First-principles data

Calculations on the reaction Y-O-H* + SiH3(NiPr2) → Y-O-SiH3* + HNiPr2 (next cycle's ligand exchange; following O-H* + YCp3 → O-Y(C5H5)2* + CpH and then O-Y(C5H5)2* + H2O → O-Y(C5H5)(OH)* + CpH and then O-Y(C5H5)(OH)* + H2O → O-Y(OH)2* + CpH; the grafted Y is bonded to three O and one OH of the surface) on α-cristobalite SiO₂(101) with a single-silanol density of 4.9 nm⁻² (1.63 nm² supercell) with transition-state theory on rev-vdW-DF2//r²SCAN+rVV10 (remark: r2SCAN+rVV10 missed its lab check on barriers; a barrierless path may exist; a surface group had already gained or lost an atom, unlike in the equation; the reference surface relaxed to a lower form; the starting fragment isn't quite the equation's) yield a base-10 log of the elementary-step rate constant, in s⁻¹, from the adsorbed initial state at 100 °C of 7.5, a base-10 log of the elementary-step rate constant, in s⁻¹, from the adsorbed initial state at 200 °C of 8.7, a base-10 log of the elementary-step rate constant, in s⁻¹, from the adsorbed initial state at 300 °C of 9.5 and a base-10 log of the elementary-step rate constant, in s⁻¹, from the adsorbed initial state at 400 °C of 10.0.
Calculations on the etch step (*N)3Si(NH2) + HF(g) + NH3(g) → (*N)3SiF + NH3(g) + NH3(g) (HF replacing NH2, with NH3 as the proton's relay) on β-Si3N4(10-10) with 4.5 NH2 and 4.5 NH per nm² (1.32 nm² cell) with transition-state theory on rev-vdW-DF2//r²SCAN+rVV10 (remark: r2SCAN+rVV10 missed its lab check on barriers) yield a log base 10 of the per-second reaction rate constant of the adsorbed species at 25 °C of 0.0, a log base 10 of the per-second reaction rate constant of the adsorbed species at 250 °C of 6.1 and a log base 10 of the per-second reaction rate constant of the adsorbed species at 600 °C of 9.4.
With transition-state theory on rev-vdW-DF2//r²SCAN+rVV10, we obtain for the etch step (*Ge)2(*GeH)Ge(NH2) + HCl(g) → (*Ge)2GeCl(NH2) + *GeH2 (HCl breaking the Ge-Ge dimer bond) on H-terminated Ge(100)-(2×1) (one H per dimer atom) (1.28 nm² surface cell) (remark: r2SCAN+rVV10 missed its lab check on barriers; a higher saddle may lie on the way; a proton is already shared or passed in the adsorbed state) a log base 10 of the per-second reaction rate constant of the adsorbed species at 25 °C of -12.5, a log base 10 of the per-second reaction rate constant of the adsorbed species at 250 °C of -1.4 and a log base 10 of the per-second reaction rate constant of the adsorbed species at 600 °C of 4.7.